Simulation summary

Al-doped, O-deficient tetragonal ZrO2 (P42/nmc) with Al on 12.5% of cation sites and compensating vacancies on 3.12% of O sites, clamped to the polar phase's (001) plane at 0% biaxial strain, in its own lowest orientation, one quasi-random Zr28Al4O62 cell | r2SCAN+rVV10 (remark: the tetragonal cell is distorted, and is tetragonal only on average) | effective coordination number around Al: 4.2 | average bond length l_av of Al: 1.821 angstrom | effective coordination number around Zr: 6.5 | average bond length l_av of Zr: 2.144 angstrom | effective coordination number around O: 3.0 | average bond length l_av of O: 2.088 angstrom
layered hexagonal (held flat) AlN with Ga on 4.17% of the cation sites and Gd on 4.17% of the cation sites, stress-free, one quasi-random Al44Ga2Gd2N48 cell | r2SCAN+rVV10 | effective coordination number around Al: 4.5 | average bond length l_av of Al: 1.949 angstrom | effective coordination number around Ga: 4.6 | average bond length l_av of Ga: 2.009 angstrom | effective coordination number around Gd: 4.9 | average bond length l_av of Gd: 2.212 angstrom
Mg/Ti co-doped zinc-blende Al0.75Sc0.25N (8.33% Mg and 8.33% Ti, as fractions of cation sites), stress-free, one quasi-random Al28Sc12Ti4Mg4N48 cell | r2SCAN+rVV10 | effective coordination number around Al: 4.0 | average bond length l_av of Al: 1.911 angstrom | effective coordination number around Sc: 3.9 | average bond length l_av of Sc: 2.065 angstrom | effective coordination number around Mg: 4.0 | average bond length l_av of Mg: 2.065 angstrom
Ca/Hf co-doped zinc-blende Al0.67Sc0.33N (8.33% Ca and 8.33% Hf, as fractions of cation sites), stress-free, one quasi-random Al24Sc16Hf4Ca4N48 cell | r2SCAN+rVV10 | effective coordination number around Al: 4.0 | average bond length l_av of Al: 1.923 angstrom | effective coordination number around Sc: 3.9 | average bond length l_av of Sc: 2.080 angstrom | effective coordination number around Ca: 4.0 | average bond length l_av of Ca: 2.295 angstrom